rev-vdW-DF2 gives Cp adsorbed on Al/Cu-terminated θ-CuAl2(101) a nearest surface Al distance from adsorbate C of 2.14 Å, a nearest surface Cu distance from adsorbate C of 2.31 Å and a longest C-C bond length in the adsorbate of 1.45 Å.

RPBE//rev-vdW-DF2 predicts that adsorbed Ir(cyclo[CH2CH2CHCHCH2CHCHCH])Cp on the Ir(100) slab (remark: the same calculation in rev-vdW-DF2 missed its lab check; an adsorbate's ring lies on the surface, and has nearly left its metal) has a formation energy E_f with respect to solid iridium and gaseous CH4 and H2 of 14.97 eV.

r²SCAN gives cubic diamond (Fd-3m) with 3.12% substitution of C by Bi (dopant density 5.5×10²¹ cm⁻³) (neutral dopants arranged periodically, fixed undoped r2SCAN cell, without spin-orbit interaction) (remark: not checked against measurements; its carriers are neither clearly free nor bound) a mean energy of the Bi s level in the conduction band (above the valence band edge) of 4.00 eV, a bottom of the Bi s level in the conduction band (above the valence band edge) of 3.56 eV, a top of the Bi s level in the conduction band (above the valence band edge) of 4.36 eV, a filling of the Bi s level in the conduction band of 27 % and a share on Bi of the Bi s level in the conduction band of 35 %.

HSE06 at r2SCAN's lattice predicts that a Si-for-La substitution adjacent to a N-for-O substitution in hexagonal La2O3 (space group P-3m1) (charge +2, at a 4-fold site of O, C1 symmetry, local vibrational mode: the 2nd highest of 5, shared by the defect's N and Si) (remark: its lab check passed, but had no case like this) has a ν_harm of 898 cm-1.

TASK on r2SCAN+rVV10 geometries predicts that a wurtzite AlN(0001) capacitor with short-circuited Al(111) electrodes (single-domain film of 12 cation layers, abrupt interfaces, fcc-Al coherently strained to the film) (remark: the same calculation in HSE06 missed its lab check; an electrode reconstructed) has an n-type Schottky barrier with polarisation pointing away from the interface of 2.96 eV, a Φ_n (P pointing toward the interface) of 3.13 eV, a hole Schottky barrier height with polarization pointing away from the interface of 3.05 eV and a hole barrier Φ_h at the interface with positive bound polarization charge of 2.88 eV.

r2SCAN with semicore states predicts that a Zn atom (bonded to 4 O at 1.90 to 2.15 Å) in amorphous InGaZnO_x (In/Ga/Zn molar ratio 1/3/6) (melt-quench model no. 5, without defects) (remark: such values missed their lab check; a learned potential made the glass) has a C_Q (e²qQ/h) of ⁶⁷Zn of 27.1 MHz.

PW6B95-D3(BJ)//ωB97X-D3(BJ) gives the product complex of the gas-phase protolysis Ta((CH3)3CN)(N(CH3)2)3 + (CH3)3CNH2 → Ta((CH3)3CNH)((CH3)3CN)(N(CH3)2)2 + HN(CH3)2 (spin-zero state) (remark: not checked against measurements) an enthalpy relative to the separated reactants at 298 K of -35.8 kJ mol⁻¹.

r²SCAN gives SiO2 (space group P41212) (α-cristobalite, uniaxial tension along [100], other stresses relaxed) a separation of the silicon–oxygen neighbours most extended by the load at 7.5% applied tensile strain of 1.611 Å, a separation of the silicon–oxygen neighbours most extended by the load at 8.8% applied tensile strain of 1.615 Å, a separation of the silicon–oxygen neighbours most extended by the load at 9.1% applied tensile strain of 1.616 Å, a separation of the silicon–oxygen neighbours most extended by the load at 9.4% applied tensile strain of 1.617 Å, a separation of the silicon–oxygen neighbours most extended by the load at 10% applied tensile strain of 1.620 Å and a separation of the silicon–oxygen neighbours most extended by the load at 12.5% applied tensile strain of 1.630 Å.

r2SCAN+rVV10 on rescaled r2SCAN geometries gives carbon trapped by the nitrogen vacancy in hafnium nitride HfN (space group Fm-3m) (remark: not checked against measurements) a log10 of the vacancy concentration per host atom required to trap 50% of the C at 100 °C of -86.0, a log10 of the vacancy concentration per host atom required to trap 50% of the C at 400 °C of -47.3 and a log10 of the vacancy concentration per host atom required to trap 50% of the C at 800 °C of -29.3.

optB86b-vdW on r2SCAN geometries gives a vanadium-for-W substitution in tungsten carbide WC (space group P-6m2) (remark: not checked against measurements) a solution energy of V relative to bulk V and bulk W of 0.09 eV.

optB88-vdW//rev-vdW-DF2 gives the reaction vtms* → Si(CH3)3* + CH2CH* on Al/Cu-terminated η2-CuAl(001) (axes b < c < a) (vtms: vinyltrimethylsilane, SiC5H12) (remark: not checked against measurements) a reaction energy E_rxn, non-interacting separate adsorbates of 0.61 eV.

GGA-PBEsol predicts that polar orthorhombic (Pca21) Hf0.5Zr0.5O2 with Mg on 6.25% of the cation sites and compensating vacancies on 3.12% of the O sites ((111) film at -2% biaxial strain, one quasi-random Hf15Zr15Mg2O62 cell, uniform polarization reversal through the tetragonal structure) (remark: the same calculation in r2SCAN+rVV10 missed its lab check; the tetragonal structure is distorted; real films switch at far lower fields) has an intrinsic switching field from the maximum slope of the energy path, forward of 8.5 MV/cm and an ideal coercive field from the steepest point of the switching energy profile, backward of 7.1 MV/cm.

ωB97M-V/SMD//B3LYP-D4 predicts that the first transition state in the aqueous cleavage of the Ge-O bond of Ge(OH)3-OSiH3 (a cluster model of SiGe's oxide) by H3PO4 (2 further explicit waters, etchant at 1 mol/L, associative path; at this point: Ge-O forms) has a WBI of the Ge–O bond to the leaving group of 0.71, an intrinsic atomic orbital (IAO) charge on the Ge center of 1.77 e, a charge of the departing O atom in the intrinsic atomic orbital basis of -0.99 e and a Wiberg bond index (WBI) for the incipient Ge–O bond of 0.14.

r2SCAN molecular dynamics gives the arsenic recoil atom in aluminum arsenide AlAs (space group F-43m) (struck atom bonded to 4 Al, 29.7 eV transferred, single event, 144 atoms per cell, 0 K, initial momentum along [-0.2 -1 -0.57], 29° off the direction to a bonded atom, Al lying 2.1 Å downrange at a lateral offset of 1.2 Å) a kinetic energy of the primary knock-on atom at 59.87 fs of 3.78 eV, a kinetic energy of the primary knock-on atom at 88.84 fs of 1.47 eV, a kinetic energy of the primary knock-on atom at 135.83 fs of 0.49 eV, a kinetic energy of the primary knock-on atom at 201.09 fs of 0.30 eV, a kinetic energy of the primary knock-on atom at 303.67 fs of 0.72 eV and a kinetic energy of the primary knock-on atom at 452.09 fs of 0.17 eV.

ωB97M-V/SMD//B3LYP-D4 predicts that the hydrolysis of the Ge-Ge bond in GeH2(GeH3)-GeH3 (a cluster model of germanium) in aqueous solution (direct pathway with no adduct intermediate, in pure water, 6 extra water molecules treated explicitly) (remark: this method missed its lab check; the change with temperature is unreliable; rough, as its top isn't a saddle; ωB97M-V's barriers for Ge and SiGe are far above those from measured etch rates) has a Gibbs free energy barrier at 80 °C (largest rise from the reactants or any preceding minimum) of 170.0 kJ mol⁻¹, a log10(k_Eyring/s⁻¹) per bond at 80 °C in pure water of -12.3, a Gibbs free energy barrier at 160 °C (largest rise from the reactants or any preceding minimum) of 184.2 kJ mol⁻¹ and a log10(k_Eyring/s⁻¹) per bond at 160 °C in pure water of -9.3.

HSE predicts that vanadium (V, which isn't a vacancy) on Al's site in wurtzite AlN (space group P63mc) (net spin 1 μB at charge +1 and 2 μB at charge 0) (remark: such barriers missed their lab check, and real ones can be far lower) has a classical e⁻ capture barrier (CCD curve crossing, q_initial = +1) of 2.01 eV, a Marcus barrier for conduction-band electron capture by the +1 charge state of 1.85 eV, a classical thermal barrier for hole capture from the 1D configuration-coordinate model, starting charge state 0 of 0.73 eV and a Marcus barrier for hole capture in charge state 0 of 0.66 eV.